Simulation summary

Q: What does r2SCAN on HSE06 geometries give for B on Al's site next to a vacancy of N in wurtzite AlN [P63mc] (charge 0, spin 1/2, about Cs symmetry, nucleus: N with 1 B at 1.60 Å and 3 Al at 1.90 to 1.94 Å, 1.6 Å from the atom with the most spin)?
A: The ¹⁴N quadrupole coupling constant e²qQ/h is 1.37 MHz and the spin-up minus spin-down electron count in the atom's Voronoi cell is 0.043 electrons.

Q: What does r2SCAN on HSE06 geometries give for Be replacing B in hexagonal boron nitride (at the measured lattice, charge 0, spin 1/2, about C2v symmetry, nucleus: N with 2 B at 1.44 Å and 1 Be at 1.58 Å, with the most spin)?
A: The ¹⁴N quadrupole coupling constant e²qQ/h is 3.59 MHz and the spin-up minus spin-down electron count in the atom's Voronoi cell is 0.332 electrons.

Task: estimate the r2SCAN on HSE06 geometries result for Ca replacing Ga complexed with Ca replacing Ga in gallium nitride (GaN) (charge -1, spin 1/2, about Cs symmetry, nucleus: N with 4 Ga at 1.93 to 1.96 Å, 2.94 Å from the atom with the most spin, mean of 2 alike).
Answer: ¹⁴N quadrupole coupling constant e²qQ/h 0.30 MHz and spin-up minus spin-down electron count in the atom's Voronoi cell 0.049 electrons